Calculated properties

crystal; symmetry; functional; E_f [eV/atom]
SrOsO3; Pnma, no. 62; r2SCAN; -1.9
Hf2AuZn2; P4/mbm, no. 127; r2SCAN; -0.4
La2Sc2CBi2; I4/mmm, no. 139; r2SCAN+rVV10; -1.0
Y6BiSb2As3; C2/m, no. 12; r2SCAN+rVV10; -1.6
Sc2AuAl; Amm2; r2SCAN; -0.7
BaLaAl; Imm2, no. 44; r2SCAN; -0.2
TaRu6Al5; Cmmm, no. 65; r2SCAN; -0.8
MgAgP; F-43m, no. 216; r2SCAN; -0.4
Ba3Cu2Al2F16; P21; r2SCAN+U; -3.5
RbLi2MnCl6; P1, no. 1; r2SCAN+U+rVV10; -1.7
Nb3Rh; Fm-3m, no. 225; r2SCAN; -0.2
Ho3CuGeS7; P63, no. 173; r2SCAN; -1.7